Calculated properties

SrMnGe₂O₆ [C2/c] / r2SCAN+U / calculated min. direct gap 1.99 eV
CaMnSi [P4/nmm], Ca 2p core level, reference: calcium, in space group 225 / r2SCAN meta-GGA / binding energy below the valence band edge 345.67 eV / XPS chemical shift -0.53 eV / initial-state core-level shift -1.03 eV / final-state contribution to the CLS 0.50 eV
BaAgSF [P4/nmm], CB electrons / HSE06+SOC / thermopower S with 1e+18 carriers/cm³ at 900 K -524 uV/K / thermopower S with 1e+19 carriers/cm³ at 900 K -328 uV/K / thermopower S with 1e+20 carriers/cm³ at 900 K -149 uV/K
LiGe₂N₃ [Cmc2₁], positive charge carriers (holes) / HSE06+SOC / thermopower S with 1e+18 carriers/cm³ at 300 K 632 uV/K / thermopower S with 1e+19 carriers/cm³ at 300 K 436 uV/K / thermopower S with 1e+20 carriers/cm³ at 300 K 262 uV/K / thermopower S with 1e+21 carriers/cm³ at 300 K 157 uV/K